Computed values

PET-OMat-S (machine-learned potential) gives Tl_Al in Fe₂Al₃Si (Fd-3m) (site fraction 1/12) a substitution energy E_sub of 2.32 eV.
PBEsol predicts that Sc2Zn3Al (P63/mmc) has a C33 of 179.9 GPa, a C44 of 62.95 GPa, a Poisson's ratio (Voigt–Reuss–Hill average) of 0.227, a v_L (polycrystal) of 5.784 km/s, an aggregate shear-wave velocity V_S of 3.438 km/s and a Debye temperature from elastic constants of 445.1 K.